Calculated properties

Crystal; Symmetry; System; Theory; Remark; Result
zinc silicon phosphide (ZnSiP2); No. 156; -; DFT (PBEsol); -; "electronic DOS in a window of about ±0.2 eV centered on the Fermi energy 0.232 states/eV per atom; average Fermi velocity 3.831 10⁵ m/s"
PdNi (11-20) surface; No. 166; 4.0 Å thick; DFT (PBE); -; "electronic DOS in a window of about ±0.2 eV centered on the Fermi energy 1.792 states/eV per atom; spin polarization near the Fermi level -73.81 %; largest local spin magnetic moment μ_spin 0.917 μ_B"
CoNiAl2 (100) surface; No. 4; 9.2 Å thick; DFT (PBE); -; electronic DOS in a window of about ±0.2 eV centered on the Fermi energy 0.642 states/eV per atom
ordered SnSi1.5Ge1.5C (11-20) surface; No. 160; 5.6 Å thick; vdW-DF-C09; -; electronic DOS in a window of about ±0.2 eV centered on the Fermi energy 0.300 states/eV per atom
WC-type chromium monocarbide; No. 187; -; PW91; -; "electronic DOS in a window of about ±0.2 eV centered on the Fermi energy 0.325 states/eV per atom; average Fermi velocity 3.772 10⁵ m/s"
NiGe; R-3m; (11-20) surface, 5.6 Å film; DFT-LDA; -; electronic DOS in a window of about ±0.2 eV centered on the Fermi energy 0.581 states/eV per atom
NiRu (110) surface; No. 123; 9.0 Å thick; RPBE; -; electronic DOS in a window of about ±0.2 eV centered on the Fermi energy 1.524 states/eV per atom
PtCoO2; R-3m; (11-20) surface, 8.4 Å film; DFT (PBEsol); -; electronic DOS in a window of about ±0.2 eV centered on the Fermi energy 0.526 states/eV per atom
PbSnSe3; No. 160; atomically thin sheet, 3L; vdW-DF-cx; -; electronic DOS in a window of about ±0.2 eV centered on the Fermi energy 0.302 states/eV per atom
SnBi (001) surface; No. 64; 6.5 Å thick; DFT (r2SCAN); doubtful; electronic DOS in a window of about ±0.2 eV centered on the Fermi energy 0.305 states/eV per atom
FeB-type TiSi; Pnma; (001) surface, 10.0 Å film; DFT-LDA; -; electronic DOS in a window of about ±0.2 eV centered on the Fermi energy 0.894 states/eV per atom
Sn3Bi2 (0001) surface; No. 164; 14.0 Å thick; DFT (PBE); doubtful: the k-mesh, or the interpolation on it, may be too coarse; electronic DOS in a window of about ±0.2 eV centered on the Fermi energy 0.499 states/eV per atom
TaNi3; Pmmn; (100) surface, 8.5 Å film; DFT-LDA; -; electronic DOS in a window of about ±0.2 eV centered on the Fermi energy 0.709 states/eV per atom
La2Rh2Cd (100) surface; No. 127; 11.4 Å thick; DFT (r2SCAN); -; electronic DOS in a window of about ±0.2 eV centered on the Fermi energy 0.536 states/eV per atom
rock-salt ScN; Fm-3m; (001) surface, 13.4 Å film; DFT-LDA; -; electronic DOS in a window of about ±0.2 eV centered on the Fermi energy 0.019 states/eV per atom
MgSc2Al; Fm-3m; (110) surface, 4.9 Å film; DFT (PBEsol); -; electronic DOS in a window of about ±0.2 eV centered on the Fermi energy 1.518 states/eV per atom
TiW6 (110) surface; No. 12; 8.6 Å thick; DFT-LDA; -; electronic DOS in a window of about ±0.2 eV centered on the Fermi energy 0.795 states/eV per atom
fluorite-type Al2Cu; -; -; DFT (PBEsol); -; "electronic DOS in a window of about ±0.2 eV centered on the Fermi energy 0.285 states/eV per atom; average Fermi velocity 11.41 10⁵ m/s"
Al3Ag; -; (111)-oriented slab, thickness ~9 Å, Sn replacing the outermost Ag atoms; WC; doubtful; electronic DOS in a window of about ±0.2 eV centered on the Fermi energy 0.543 states/eV per atom
CoNi2Si6; Immm; (100) surface, 7.6 Å film; DFT-LDA; doubtful; electronic DOS in a window of about ±0.2 eV centered on the Fermi energy 0.242 states/eV per atom
YNi2B2C; I4/mmm; (100) surface, 7.0 Å film; DFT (PBEsol); -; electronic DOS in a window of about ±0.2 eV centered on the Fermi energy 0.487 states/eV per atom
VSnS3Se; No. 11; atomically thin sheet, layer number N = 1; PBE+D3(BJ); -; "electronic DOS in a window of about ±0.2 eV centered on the Fermi energy 0.480 states/eV per atom; spin polarization near the Fermi level 54.65 %; largest local spin magnetic moment μ_spin 0.806 μ_B"
MoRuN2; Pnnm; (100) surface, 7.4 Å film; DFT (PBE); -; electronic DOS in a window of about ±0.2 eV centered on the Fermi energy 0.549 states/eV per atom
AgCu2Sn (11-20) surface; No. 187; 4.1 Å thick; rev-vdW-DF2; -; electronic DOS in a window of about ±0.2 eV centered on the Fermi energy 0.362 states/eV per atom